When orthorhombic InCa3As2N [Immm] is calculated with r²SCAN + spin-orbit coupling (remark: The undoped crystal's own electrons and holes change the coefficient by 10 μV/K or more up to 10¹⁹ per cm³ at 300 K, up to 10²⁰ at 600 K and up to 10²⁰ at 900 K, and the second set's often at heavier doping and lower temperature too. Those values, of which some even have their sign reversed, hang on the gap, and on giving electrons and holes the same relaxation time. r2SCAN usually makes a gap too narrow. HSE06 gives these bands a gap of 0.02 eV), the undoped electrical conductivity over relaxation time along the c axis at 300 K is 0.84 ×10¹⁸ per Ω m s, the undoped electrical conductivity over relaxation time along the c axis at 600 K is 2.3 ×10¹⁸ per Ω m s and the undoped electrical conductivity over relaxation time along the c axis at 900 K is 4.6 ×10¹⁸ per Ω m s.
When mobile electrons in tetragonal Hf2Sr2BaO7 [I4/mmm] is calculated with r²SCAN + spin-orbit coupling, the S (600 K, doping 1e+18 cm⁻³) is -549 μV K⁻¹, the S (600 K, doping 1e+19 cm⁻³) is -352 μV K⁻¹, the S (600 K, doping 1e+20 cm⁻³) is -162 μV K⁻¹ and the S (600 K, doping 1e+21 cm⁻³) is -46 μV K⁻¹.
When monoclinic PdSe2O6 [P2_1/c] (evaluated at temperature T = 300 K) is calculated with DFT-r2SCAN, the third- to second-order force ratio F3/F2 in percent at classical thermal displacements is 14, the 100 × τ_4ph⁻¹/τ_total⁻¹ for heat-carrying modes is 7 and the coherences' conductivity κC as a percentage of total lattice thermal conductivity is 2.
We ran DFT-r2SCAN on orthorhombic ordered TiGe0.5Si1.5 [C222_1] and found that its coefficient of thermal expansion (CTE) in the a direction at 300 K is 10.1 ppm/K, its coefficient of linear thermal expansion (CLTE) parallel to b at 300 K is 12.2 ppm/K and its linear thermal expansion coefficient along the c axis at 300 K is 8.9 ppm/K.
We ran DFT-r2SCAN on WSe2 [P-6m2] (remark: signs depend on the cell's orientation) and found that its second-order NLO tensor element d22 is 5.70 pm/V.
We ran r²SCAN+rVV10 on rhombohedral ordered Cd0.5Zn0.5Te [R3m] and found that its E above hull is 21 meV atom⁻¹, its atomization energy per atom is 2.51 eV atom⁻¹, its density is 5.74 g/cc and its heat of formation with spin-orbit effects included is -0.496 eV atom⁻¹.
We ran DFT-r2SCAN on marcasite-type RuAs2 (evaluated at temperature T = 600 K) and found that its lattice contribution to the thermal conductivity is 17 W/m-K, its κ_lat without phonon-isotope scattering is 17 W/m-K, its lattice thermal conductivity κL for 100 nm grains is 12 W/m-K, its thermal diffusivity due to phonons is 6.9 mm²/s, its CV is 2.40 MJ/(m³ K) and its Cv-weighted anharmonic phonon linewidth as % of frequency is 0.61.
When SrSi6 [Cmcm] is calculated with DFT-r2SCAN, the largest phonon frequency in the Brillouin zone is 436 1/cm, the average phonon frequency ⟨ω⟩ is 254 1/cm, the Debye temperature θD from the average phonon frequency is 486 K, the width of the largest phonon bandgap is 11 1/cm, the phonon zero-point energy EZP is 47.2 meV atom⁻¹ and the cV(298 K) is 0.591 J/g·K.